DFT results

Formula & Symmetry & Case & Method & Result \\
\hline
Sr2PtO2S2 & I4/mmm & - & MACE-MPA-0 (machine-learned potential) & Hill shear modulus 24.91 GPa; Hill-averaged Young's modulus 66.73 GPa; C$_{11}$ 121.7 GPa; C$_{12}$ 95.37 GPa; C$_{13}$ 29.12 GPa; C$_{33}$ 99.34 GPa \\
Ti$_{3}$W$_{3}$Al$_{2}$C$_{4}$ & #164 & (10$\bar{1}$0) in-plane biaxial strain of -2.25% & optB88-vdW & N(E) within ~0.4 eV of E$_{F}$ 0.341 states/eV per atom \\